r2SCAN gives Ir1 Mn2 Rh1 (Cmmm) a reaction energy for releasing solid Mn of 0.80 eV per Mn atom.
r2SCAN gives Mn4 Pt1 Rh3 (R-3m) a reaction energy for releasing solid Mn of 0.85 eV per Mn atom.